Computed values

Formula  Space group  System  Functional  Remark  Result
scandium selenide (Sc₃Se)  #82  (100) surface, 11.0 Å film  hybrid DFT (HSE06)  -  work function 2.90 eV
MgRb₂Cl₂Br₂  #139  (100) surface, 12.5 Å film  hybrid DFT (HSE06)  -  mean distance to the nearest neighbour 2.807 Å; distance between the film's outermost nuclei 10.30 Å; shortest distance between two atoms 2.436 Å
indium gallium aluminum arsenide (In₂Ga₃AlAs₆)  #3  point defect Vac(As)⁰ (next to 2 Ga and 2 In), 24-atom cell  DFT (r2SCAN)  -  mean outward shift of the defect site's first shell of neighbours -0.088 Å; largest shift of a host atom 0.532 Å
Ta3N5  Cmcm  Re substituting for Ta (site 2 of 2), 1 in 18  optB86b-vdW  doubtful: the moment doesn't fit the electron count, so bands are partly filled on this k-mesh  net spin moment of the cell 1.871 μB; largest spin moment on one atom 1.084 μB
yttrium manganese aluminum carbide (YMn₂Al₂C)  #123  -  DFT (r2SCAN)  -  density of states within about 0.4 eV of the Fermi level 0.422 states/eV per atom; spin polarisation near the Fermi level -13.61 %; largest spin moment on one atom 1.507 μB
vanadium molybdenum nitride (V₃Mo₅N₈)  #10  point defect Va(N)⁰ (site 2 of 4), 32-atom cell, from the pure elements  DFT (PBEsol)  -  formation energy 2.44 eV
BaAu2GaGe  P4/nmm  -  hybrid DFT (HSE06)  -  calculated band gap 0.00 eV
HfMoN  P4/nmm  (100) surface, 9.5 Å film  DFT (r2SCAN)  -  mean distance to the nearest neighbour 2.163 Å; distance between the film's outermost nuclei 7.783 Å; shortest distance between two atoms 2.049 Å
Hg₂Cd₃Se₃S₂  #8  -  hybrid DFT (HSE06)  -  volume 27.8 Å³/atom
MnRuCoSn  F-43m  neutral Co-on-Ru antisite, 32-atom cell  PBEsol+DMFT  -  largest lasting moment of a d shell in the paramagnet 3.597 μB; largest instantaneous moment of a d shell 3.747 μB
Cu₂LiNaRb₂As₂  #6  -  DFT (PBEsol)  -  volume 26.3 Å³/atom
LaBiO2Se  P21/m  -  DFT (r2SCAN)  -  volume 21.2 Å³/atom